Simulation summary

At the r²SCAN level, cubic La3Ga5O12 (lanthanum gallium garnet) (Ia-3d, no. 230) shows a K_0 of 161 GPa.
According to r²SCAN, GdF3 (Pnma) has a K_0 of 126 GPa.
According to r²SCAN, trigonal La6Ag2Au (P-3m1, no. 164) has a K_0 of 44 GPa.
At the r²SCAN+rVV10 level, tetragonal La7GaBi2N2 (I4/mmm, no. 139) shows a K_0 of 63 GPa.
According to r²SCAN, tetragonal Fe2CoPd9 (P4/mmm, no. 123) has a K_0 of 184 GPa.
At the r²SCAN+rVV10 level, FeMo2O8(O2) (P-1) shows a K_0 of 30 GPa.
According to r²SCAN, trigonal Ba2Au6Ge (P-3m1, no. 164) has a K_0 of 69 GPa.
At the r²SCAN level, orthorhombic La2BiCuS5 (Pnma, no. 62) shows a K_0 of 74 GPa.
According to r²SCAN, orthorhombic CaPtBi (Pnma, no. 62) has a K_0 of 78 GPa.
According to r²SCAN, rhombohedral RbZn2(BO3)Cl2 (R32, no. 155) has a K_0 of 35 GPa.
According to r²SCAN+rVV10, monoclinic C9H10BF3N3P (P2_1, no. 4) has a K_0 of 13 GPa.
At the r²SCAN+rVV10 level, triclinic C20H20N6NiO10 (P-1, no. 2) shows a K_0 of 21 GPa.
According to r²SCAN, MgZn2-type KAg2 has a K_0 of 38 GPa.
According to r²SCAN, monoclinic CrCo3P4 (Pm, no. 6) has a K_0 of 173 GPa.
According to r²SCAN, orthorhombic CaSnN2 (Pna2_1, no. 33) has a K_0 of 102 GPa.
At the r²SCAN level, rhombohedral Sc2In2N (R-3m, no. 166) shows a K_0 of 91 GPa.